Computed values

PBEsol ΔSCF on r2SCAN+rVV10 geometries gives a surface As atom (bonded to 3 In, and to Si of the adsorbate; 0.4 Å below the adsorbate-free surface's top heavy atom) beside the adsorbed product of the step SiH3(NiPr2) → SiH3* + NiPr2* on pristine InAs(110) (areal coverage of 0.64 per square nanometer) (remark: its lab check passed, but had no case like this; the product may have lower forms) an As 3d5/2 core-level shift with respect to the substrate line of 0.31 eV.